Simulation summary

gas-phase reaction Al(C2H5)2(hfac) → Al(C2H5)(hfac) + C2H5, hfac: hexafluoroacetylacetonate | RPBE//PBE0-D3(BJ) (remark: not checked against measurements) | reaction enthalpy Δ$_r$H at T = 298 K 196.8 kJ mol⁻¹
CaPb$_3$ (Pm$\bar{3}$m), r2SCAN-optimized geometry | LAK + Boltzmann transport with a constant mean free path (remark: the same calculation in r2SCAN missed its lab check; the lattice has imaginary phonons at 295 K in one or more functionals) | weak-field ordinary Hall coefficient at 295 K -25.2 ×10⁻¹⁰ m³/C
amorphous SiO$_2$ surface with an OH density of 4.1 nm⁻², H2 adsorbed on a full inhibitor layer of bis(dimethylamino)dimethylsilane (bound by SiMe2(NMe2)2 + H* → SiC4H12N* + C2H7N; 2.1 per nm²), 1.45 nm² surface unit cell | HSE06-D3(BJ)//r²SCAN+rVV10 (remark: r2SCAN+rVV10 missed its lab check on layers' densities and losses; one patch of a glass that a learned potential made; the slab has a lower form) | molecular ΔE$_{ads}$ (negative for binding) -0.09 eV
a-In–Ga–Zn–O with cation ratio In:Ga:Zn = 3:1:2, O atom (neighbours Ga at 1.89 Å (which has 4 O), Zn at 2.06 Å (6 O), Ga at 2.12 Å (5 O), In at 2.14 Å (5 O)), quenched, defect-free, sample ID 6 | DFT-r2SCAN (remark: not checked against measurements; a learned potential made the glass) | initial-state O 1s core-level shift (CLS) from the mean O binding energy in the defect-free film -0.14 eV
electron-impact fragmentation of SnH(SiH$_3$) gas into the positive ion SnH⁺ and the negative ion SiH$_3$⁻ | B2GP-PLYP-D3(BJ)//ωB97X-D3(BJ) (remark: not checked against measurements) | thermochemical threshold E$_{th}$(0 K) 8.21 eV
Σ9 (771)/(-5-57)[1-10] asymmetric tilt grain boundary in diamond-cubic Ge | DFT-r2SCAN (remark: not checked against measurements; a lower structure may exist; may not be converged) | work of separation (W$_{sep}$) 2.00 J m-2
clean (110) facet of W, reaction HfI4 → HfI3* + I* at a full inhibitor layer of butylphosphonic acid (bound by BuPO3H2 → PC4H10O3* + ½ H2; 5.4 per nm²), 1.48 nm² slab cell, gas phase at 10 Pa | transition-state theory on r²SCAN+rVV10 (remark: not checked against measurements; from a constrained structure, not a true saddle; with estimated vibrations) | log10 of the frequency factor for reaction of the adsorbed molecule in s⁻¹ at 250 °C 12.1 | log10 of the forward rate constant from the adsorbed state (s⁻¹) at 250 °C -65.0
an N vacancy near the interface of Si3N4 on the polar faces of GaN, 3.7 Å into the amorphous Si3N4 from interface 1, the Ga face, (0001), of GaN against Si3N4, at a site bonded to 3 Si | HISS (remark: one site in one model; the defect moves or rebonds away from this site; includes a wider rearrangement of the stack; the same calculation in HSE06 missed its lab check) | trap energy E$_T$ − E$_V$ for the +1/-1 transition, with respect to the GaN valence band 2.98 eV
a-Si$_3$N$_4$ with 4.3 NH$_2$/nm² and 4.3 NH/nm², reaction N-H* + Ru(dmpd)2 → N-Ru(dmpd)* + Hdmpd (Ru(dmpd)2 = bis(2,4-dimethylpentadienyl)ruthenium) at a full inhibitor layer of acetylacetone (enol) (bound by Hacac + NH2* → C5H7O2* + NH3; 3.4 per nm²), 1.16 nm² surface unit cell | HSE06-D3(BJ)//r²SCAN+rVV10 (remark: not checked against measurements; from a constrained structure, not a true saddle; its edge-sharing tetrahedra may be unusually reactive; one patch of a glass that a learned potential made; the slab has a lower form) | E$_{TS}$ − E(separated reactants) 9.40 eV | reaction barrier from the adsorbed state 10.12 eV | E$_{TS}$(inhibited) − E$_{TS}$(uninhibited), each at its best site 9.14 eV
intermediate of the InF$_2$(H$_2$O)-OIn(OH)$_2$(H$_2$O) + HCl reaction (In$_2$O$_3$ cluster model, In–O cleavage, in water), 3 further explicit waters, etchant at 1 mol/L, its parts already together, a path on which the metal first binds the new group; at this point: with the bond whole and a new group other than water on the metal | B3LYP-D4/C-PCM | length of the In–O bond to the leaving group 2.177 Å | new-bond length d(In–Cl) 2.476 Å | angle between the newly bound group and the leaving group at the reaction center 91 degrees
wurtzite AlN with B on 20.8% of the cation sites, stress-free, one quasi-random Al38B10N48 cell, uniform polarization reversal through the layered hexagonal structure | DFT-PBEsol | P$_s$ along c (ΔP/2) 144.8 μC/cm2
reaction Ni(CH2CHCH2)Cp(g) + 5 Al(CH3)3(g) → NiAl3(s) + 2 AlCp(g) + 13/2 C2H2(g) + 16 H2(g) | rev-vdW-DF2 (remark: this method missed its lab check, putting depositions too far uphill) | ΔE$_{rxn}$ (electronic) 21.20 eV | reaction Gibbs energy at 200 °C with all gaseous species at partial pressures of 1 bar 8.43 eV | reaction Gibbs energy at 300 °C with all gaseous species at partial pressures of 1 bar 6.39 eV | reaction Gibbs energy at 400 °C with all gaseous species at partial pressures of 1 bar 4.32 eV